First-principles data

Formula  Case  Functional  Remark  Result
In-Ga-O in the amorphous phase (In:Ga at. ratio 1:5)  O atom (bonded to 3 Ga; to 4 Ga without the defect; 3.79 Å from the defect) at an O vacancy holding one H (charge +1; as H on metal; the missing O was bonded to 3 Ga; nearest metals Ga at 1.8 Å, Ga at 2.0 Å, Ga at 2.1 Å, Ga at 3.1 Å and Ga at 3.6 Å)  r2SCAN meta-GGA  not checked against measurements; a learned potential made the glass; without the cell's charged background, about 0.2 eV higher per unit of positive charge; with the core hole its sign may differ  initial-state O 1s binding-energy shift (relative to its element's mean in the defect-free film) 0.35 eV; initial-state O 1s binding-energy shift (relative to the same atom without the defect) 0.03 eV
In-Ga-O in the amorphous phase (In:Ga at. ratio 2:1)  O atom (bonded to 2 In and 1 Ga; 2.65 Å from the defect) at interstitial H (charge -1; as H on metal; nearest metals In at 2.0 Å, In at 2.0 Å, Ga at 3.0 Å, Ga at 3.2 Å and In at 3.5 Å)  r2SCAN meta-GGA  not checked against measurements; a learned potential made the glass; usually not the lowest form at this charge; includes a lasting rearrangement of the glass; without the cell's charged background, about 0.2 eV higher per unit of positive charge; with the core hole its sign may differ  initial-state O 1s binding-energy shift (relative to its element's mean in the defect-free film) -0.63 eV; initial-state O 1s binding-energy shift (relative to the same atom without the defect) -0.27 eV
amorphous multicomponent oxide with In, Ga and Zn cations in a mole ratio of 1:3:6  O atom (of a hydroxyl; neighbours Zn at 1.95 Å (which has 3 O), Zn at 2.00 Å (4 O), Zn at 2.22 Å (5 O); H at 0.976 Å; 0.98 Å from the defect) at interstitial H (charge -1; as a hydroxyl; nearest metals Zn at 2.4 Å, Ga at 2.4 Å, Zn at 2.5 Å, Zn at 2.6 Å and Ga at 2.6 Å)  r2SCAN meta-GGA  not checked against measurements; a learned potential made the glass; metals trap two of the electrons, and in HSE06 such forms are almost never as stable as charge +1; includes a lasting rearrangement of the glass; without the cell's charged background, about 0.2 eV higher per unit of positive charge; with the core hole its sign may differ  initial-state O 1s binding-energy shift (relative to its element's mean in the defect-free film) 0.05 eV; initial-state O 1s binding-energy shift (relative to the same atom without the defect) 0.21 eV
Ga-Zn-O in the amorphous phase (Ga:Zn at. ratio 1:1)  O atom (bonded to 1 Ga and 2 Zn; 2.43 Å from the defect) at interstitial H (charge -1; as H on metal; nearest metals Zn at 1.6 Å, Zn at 1.8 Å, Ga at 2.9 Å, Zn at 3.2 Å and Zn at 3.3 Å)  r2SCAN meta-GGA  not checked against measurements; a learned potential made the glass; usually not the lowest form at this charge; without the cell's charged background, about 0.2 eV higher per unit of positive charge; with the core hole its sign may differ  initial-state O 1s binding-energy shift (relative to its element's mean in the defect-free film) -0.75 eV; initial-state O 1s binding-energy shift (relative to the same atom without the defect) -0.29 eV
amorphous In-Ga-Zn oxide (In:Ga:Zn = 4:2:3)  O atom (bonded to 2 In and 1 Zn; 3.12 Å from the defect) at an O vacancy (charge 0; the missing O was bonded to 2 In and 2 Zn; nearest metals Zn at 1.8 Å, In at 1.9 Å, Zn at 2.1 Å, In at 2.4 Å and Ga at 3.4 Å)  r2SCAN meta-GGA  not checked against measurements; a learned potential made the glass; with the core hole its sign may differ  initial-state O 1s binding-energy shift (relative to its element's mean in the defect-free film) -0.03 eV; initial-state O 1s binding-energy shift (relative to the same atom without the defect) 0.11 eV
amorphous In-Ga-Zn oxide (In:Ga:Zn = 3:1:1)  O atom (bonded to 2 In and 1 Ga; 2.56 Å from the defect) at an O vacancy holding one H (charge +1; as H on metal; the missing O was bonded to 2 In, 1 Ga and 1 Zn; nearest metals Ga at 1.7 Å, In at 2.2 Å, In at 2.3 Å, Zn at 2.7 Å and Ga at 3.2 Å)  r2SCAN meta-GGA  not checked against measurements; a learned potential made the glass; includes a lasting rearrangement of the glass; without the cell's charged background, about 0.2 eV higher per unit of positive charge; with the core hole its sign may differ  initial-state O 1s binding-energy shift (relative to its element's mean in the defect-free film) -0.12 eV; initial-state O 1s binding-energy shift (relative to the same atom without the defect) -0.05 eV
Ga-Zn-O in the amorphous phase (Ga:Zn at. ratio 5:1)  O atom (bonded to 2 Ga and 1 Zn; 3.13 Å from the defect) at an O vacancy (charge 0; the missing O was bonded to 3 Ga; nearest metals Ga at 1.5 Å, Ga at 1.5 Å, Ga at 2.4 Å, Ga at 2.9 Å and Ga at 3.3 Å)  r2SCAN meta-GGA  not checked against measurements; a learned potential made the glass; with the core hole its sign may differ  initial-state O 1s binding-energy shift (relative to its element's mean in the defect-free film) -0.22 eV; initial-state O 1s binding-energy shift (relative to the same atom without the defect) 0.03 eV
Ga-Zn-O in the amorphous phase (Ga:Zn at. ratio 1:2)  O atom (neighbours Zn at 1.85 Å (which has 3 O), Zn at 1.94 Å (4 O), Zn at 1.99 Å (5 O), Zn at 2.48 Å (5 O)), sample 4, generated by quenching, no defect introduced  r2SCAN meta-GGA  not checked against measurements; a learned potential made the glass  initial-state O 1s binding-energy shift (relative to its element's mean in the defect-free film) 0.00 eV
amorphous multicomponent oxide with In, Ga and Zn cations in a mole ratio of 5:1:6  O atom (bonded to 2 In and 1 Zn; 3.76 Å from the defect) at interstitial H (charge +1; as a hydroxyl; nearest metals Zn at 2.5 Å, Zn at 2.5 Å, Zn at 2.5 Å, Zn at 2.6 Å and Zn at 2.8 Å)  r2SCAN meta-GGA  not checked against measurements; a learned potential made the glass; includes a lasting rearrangement of the glass; without the cell's charged background, about 0.2 eV higher per unit of positive charge; with the core hole its sign may differ  initial-state O 1s binding-energy shift (relative to its element's mean in the defect-free film) -0.52 eV; initial-state O 1s binding-energy shift (relative to the same atom without the defect) 0.08 eV
amorphous Ga2O3  O atom (bonded to 3 Ga; 2.74 Å from the defect) at an O vacancy holding one H (charge +1; as H on metal; the missing O was bonded to 3 Ga; nearest metals Ga at 1.7 Å, Ga at 1.9 Å, Ga at 2.8 Å, Ga at 2.9 Å and Ga at 3.2 Å)  r2SCAN meta-GGA  not checked against measurements; a learned potential made the glass; without the cell's charged background, about 0.2 eV higher per unit of positive charge; with the core hole its sign may differ  initial-state O 1s binding-energy shift (relative to its element's mean in the defect-free film) -0.50 eV; initial-state O 1s binding-energy shift (relative to the same atom without the defect) 0.17 eV
amorphous InGaZnO4 (cooled at 270 K/ps)  interstitial H (charge +1)  r2SCAN meta-GGA  not checked against measurements; a learned potential made the glass; without the cell's charged background, about 0.2 eV higher per unit of positive charge; with the core hole its sign may differ; some sites include a lasting rearrangement of the glass  initial-state O 1s binding-energy shift (averaged over the O other than a hydroxyl's within 4 Å of the defect, relative to the same atoms without it, mean over 36 sites) 0.11 eV; initial-state O 1s binding-energy shift (averaged over the O other than a hydroxyl's within 4 Å of the defect, relative to the same atoms without it, lowest of 36 sites) -0.10 eV; initial-state O 1s binding-energy shift (averaged over the O other than a hydroxyl's within 4 Å of the defect, relative to the same atoms without it, highest of 36 sites) 0.26 eV
amorphous multicomponent oxide with In, Ga and Zn cations in a mole ratio of 3:1:2  O atom (bonded to 3 In and 1 Zn; 3.69 Å from the defect) at an O vacancy (charge +2; the missing O was bonded to 2 In and 1 Zn; nearest metals Zn at 2.2 Å, In at 2.3 Å, In at 2.4 Å, Zn at 2.7 Å and In at 3.0 Å)  r2SCAN meta-GGA  not checked against measurements; a learned potential made the glass; includes a lasting rearrangement of the glass; without the cell's charged background, about 0.2 eV higher per unit of positive charge; with the core hole its sign may differ  initial-state O 1s binding-energy shift (relative to its element's mean in the defect-free film) -0.01 eV; initial-state O 1s binding-energy shift (relative to the same atom without the defect) 0.20 eV
amorphous multicomponent oxide with In, Ga and Zn cations in a mole ratio of 10:1:1  O atom (bonded to 3 In; to 3 In and 1 Zn without the defect; 2.15 Å from the defect) at an O vacancy with one H 3.6 Å away (charge -1; as H on metal; the missing O was bonded to 3 In and 1 Zn; the metals nearest to the vacant site are In at 1.7 Å, In at 2.0 Å, In at 2.3 Å, In at 3.5 Å and In at 3.9 Å)  r2SCAN meta-GGA  not checked against measurements; a learned potential made the glass; it may ionize in a larger cell; metals trap two of the electrons, and in HSE06 such forms are almost never as stable as charge +1; without the cell's charged background, about 0.2 eV higher per unit of positive charge; with the core hole its sign may differ  initial-state O 1s binding-energy shift (relative to its element's mean in the defect-free film) 0.02 eV; initial-state O 1s binding-energy shift (relative to the same atom without the defect) -0.15 eV
amorphous multicomponent oxide with In, Ga and Zn cations in a mole ratio of 1:1:2  O atom (bonded to 2 Ga and 1 Zn; 3.54 Å from the defect) at an O vacancy with one H 2.2 Å away (charge -1; as H on metal; the missing O was bonded to 2 Ga and 1 Zn; the metals nearest to the vacant site are Ga at 1.6 Å, Zn at 1.7 Å, Ga at 2.7 Å, Zn at 3.1 Å and Zn at 3.2 Å)  r2SCAN meta-GGA  not checked against measurements; a learned potential made the glass; metals trap two of the electrons, and in HSE06 such forms are almost never as stable as charge +1; includes a lasting rearrangement of the glass; without the cell's charged background, about 0.2 eV higher per unit of positive charge; with the core hole its sign may differ  initial-state O 1s binding-energy shift (relative to its element's mean in the defect-free film) -0.07 eV; initial-state O 1s binding-energy shift (relative to the same atom without the defect) 0.12 eV
amorphous In-Ga-Zn oxide (In:Ga:Zn = 4:1:1)  O atom (bonded to 2 In, 1 Ga and 1 Zn; 3.47 Å from the defect) at an O vacancy (charge 0; the missing O was bonded to 2 In, 1 Ga and 1 Zn; nearest metals Zn at 1.7 Å, Ga at 1.7 Å, In at 2.4 Å, In at 2.4 Å and Ga at 3.3 Å)  r2SCAN meta-GGA  not checked against measurements; a learned potential made the glass; with the core hole its sign may differ  initial-state O 1s binding-energy shift (relative to its element's mean in the defect-free film) 0.55 eV; initial-state O 1s binding-energy shift (relative to the same atom without the defect) -0.09 eV
amorphous multicomponent oxide with In, Ga and Zn cations in a mole ratio of 2:1:3  O atom (bonded to 1 In and 3 Zn; to 2 In and 2 Zn without the defect; 2.82 Å from the defect) at interstitial H (charge -1; as a hydroxyl; nearest metals Zn at 2.5 Å, Zn at 2.6 Å, In at 2.8 Å, Ga at 3.0 Å and In at 3.2 Å)  r2SCAN meta-GGA  not checked against measurements; a learned potential made the glass; it may ionize in a larger cell; metals trap two of the electrons, and in HSE06 such forms are almost never as stable as charge +1; includes a lasting rearrangement of the glass; without the cell's charged background, about 0.2 eV higher per unit of positive charge; with the core hole its sign may differ  initial-state O 1s binding-energy shift (relative to its element's mean in the defect-free film) -0.15 eV; initial-state O 1s binding-energy shift (relative to the same atom without the defect) 0.27 eV
amorphous multicomponent oxide with In, Ga and Zn cations in a mole ratio of 5:1:3  O atom (bonded to 1 Ga and 3 Zn; 2.88 Å from the defect) at an O vacancy holding one H (charge +1; as H on metal; the missing O was bonded to 1 In, 1 Ga and 1 Zn; nearest metals Ga at 1.7 Å, Zn at 1.8 Å, In at 2.3 Å, Zn at 3.4 Å and In at 3.5 Å)  r2SCAN meta-GGA  not checked against measurements; a learned potential made the glass; without the cell's charged background, about 0.2 eV higher per unit of positive charge; with the core hole its sign may differ  initial-state O 1s binding-energy shift (relative to its element's mean in the defect-free film) 0.54 eV; initial-state O 1s binding-energy shift (relative to the same atom without the defect) 0.20 eV
amorphous multicomponent oxide with In, Ga and Zn cations in a mole ratio of 1:1:4  O atom (bonded to 1 In and 3 Zn; 2.67 Å from the defect) (the higher in shift of 2 such) at an O vacancy with one H 4.2 Å away (charge -1; as H on metal; the missing O was bonded to 4 Zn; the metals nearest to the vacant site are Zn at 1.5 Å, Zn at 1.7 Å, In at 2.1 Å, Zn at 2.7 Å and Zn at 3.3 Å)  r2SCAN meta-GGA  not checked against measurements; a learned potential made the glass; it may ionize in a larger cell; metals trap two of the electrons, and in HSE06 such forms are almost never as stable as charge +1; without the cell's charged background, about 0.2 eV higher per unit of positive charge; with the core hole its sign may differ  initial-state O 1s binding-energy shift (relative to its element's mean in the defect-free film) -0.11 eV; initial-state O 1s binding-energy shift (relative to the same atom without the defect) -0.08 eV
amorphous multicomponent oxide with In, Ga and Zn cations in a mole ratio of 1:2:1  O atom (bonded to 2 Ga and 1 Zn; to 3 Ga and 1 Zn without the defect; 3.47 Å from the defect) at an O vacancy with one H 3.3 Å away (charge -1; as H on metal; the missing O was bonded to 2 Ga and 1 Zn; the metals nearest to the vacant site are In at 1.5 Å, Ga at 1.8 Å, Zn at 2.1 Å, In at 3.2 Å and Ga at 3.3 Å)  r2SCAN meta-GGA  not checked against measurements; a learned potential made the glass; metals trap two of the electrons, and in HSE06 such forms are almost never as stable as charge +1; without the cell's charged background, about 0.2 eV higher per unit of positive charge; with the core hole its sign may differ  initial-state O 1s binding-energy shift (relative to its element's mean in the defect-free film) -0.11 eV; initial-state O 1s binding-energy shift (relative to the same atom without the defect) -0.36 eV
Ga-Zn-O in the amorphous phase (Ga:Zn at. ratio 1:5)  O atom (bonded to 4 Zn; 3.61 Å from the defect) at interstitial H (charge -1; as a hydroxyl; nearest metals Zn at 2.4 Å, Zn at 2.6 Å, Zn at 2.7 Å, Zn at 2.7 Å and Zn at 2.7 Å)  r2SCAN meta-GGA  not checked against measurements; a learned potential made the glass; metals trap two of the electrons, and in HSE06 such forms are almost never as stable as charge +1; includes a lasting rearrangement of the glass; without the cell's charged background, about 0.2 eV higher per unit of positive charge; with the core hole its sign may differ  initial-state O 1s binding-energy shift (relative to its element's mean in the defect-free film) -0.11 eV; initial-state O 1s binding-energy shift (relative to the same atom without the defect) -0.06 eV
amorphous multicomponent oxide with In, Ga and Zn cations in a mole ratio of 3:2:1  O atom (neighbours In at 2.08 Å (which has 5 O), In at 2.12 Å (6 O), In at 2.15 Å (6 O), In at 2.18 Å (6 O)), sample 8, generated by quenching, no defect introduced  r2SCAN meta-GGA  not checked against measurements; a learned potential made the glass  initial-state O 1s binding-energy shift (relative to its element's mean in the defect-free film) -0.08 eV
amorphous In-Ga-Zn oxide (In:Ga:Zn = 2:3:1)  O atom (bonded to 1 In, 2 Ga and 1 Zn; 2.65 Å from the defect) at interstitial H (charge -1; as H on metal; nearest metals Zn at 1.7 Å, Zn at 2.0 Å, In at 2.4 Å, In at 2.8 Å and Ga at 3.6 Å)  r2SCAN meta-GGA  not checked against measurements; a learned potential made the glass; usually not the lowest form at this charge; includes a lasting rearrangement of the glass; without the cell's charged background, about 0.2 eV higher per unit of positive charge; with the core hole its sign may differ  initial-state O 1s binding-energy shift (relative to its element's mean in the defect-free film) -0.27 eV; initial-state O 1s binding-energy shift (relative to the same atom without the defect) 0.35 eV
In-Ga-O in the amorphous phase (In:Ga at. ratio 1:2)  O atom (bonded to 1 In and 2 Ga; to 3 Ga without the defect; 1.69 Å from the defect) at an O vacancy with one H 4.3 Å away (charge +1; as H on metal; the missing O was bonded to 1 In and 2 Ga; the metals nearest to the vacant site are Ga at 1.9 Å, In at 2.0 Å, Ga at 2.3 Å, In at 2.9 Å and Ga at 3.5 Å)  r2SCAN meta-GGA  not checked against measurements; a learned potential made the glass; without the cell's charged background, about 0.2 eV higher per unit of positive charge; with the core hole its sign may differ  initial-state O 1s binding-energy shift (relative to its element's mean in the defect-free film) 0.44 eV; initial-state O 1s binding-energy shift (relative to the same atom without the defect) 0.54 eV
amorphous multicomponent oxide with In, Ga and Zn cations in a mole ratio of 1:3:2  O atom (bonded to 1 In, 1 Ga and 2 Zn; 2.64 Å from the defect) at an O vacancy (charge +2; the missing O was bonded to 1 In, 2 Ga and 1 Zn; nearest metals In at 2.0 Å, Ga at 2.3 Å, Zn at 2.4 Å, Ga at 2.4 Å and In at 2.7 Å)  r2SCAN meta-GGA  not checked against measurements; a learned potential made the glass; includes a lasting rearrangement of the glass; without the cell's charged background, about 0.2 eV higher per unit of positive charge; with the core hole its sign may differ  initial-state O 1s binding-energy shift (relative to its element's mean in the defect-free film) 0.09 eV; initial-state O 1s binding-energy shift (relative to the same atom without the defect) 0.15 eV